Simulation summary

At the rev-vdW-DF2 level, Mo(cyclo-C(CH2CH2)CHCHCHCH)* → Mo* + cyclo-C(CH2CH2)CHCHCHCH* on Mo(110) (remark: the barrier may be far too high, as the path may not begin at the reactant's lowest pose) shows a transition-state Mo–C bond length for the bond being broken of 2.87 angstrom, a magnitude of the imaginary frequency at the transition state in the rigid-slab approximation of 80 1/cm, a transition-state net Bader charge of the adsorbate of -1.60 e and a ΔZPE‡ (forward) of 0.03 eV.
At the rev-vdW-DF2 level, Mo(cyclo[CCHCHCHCH])* → Mo* + cyclo[CCHCHCHCH]* on Si-terminated Mo5Si3(110) (remark: a much lower path may exist; DFT didn't follow the whole path) shows a transition-state Mo–C bond length for the bond being broken of 4.39 angstrom, a magnitude of the imaginary frequency at the transition state in the rigid-slab approximation of 52 1/cm, a transition-state net Bader charge of the adsorbate of -0.96 e and a ΔZPE‡ (forward) of -0.03 eV.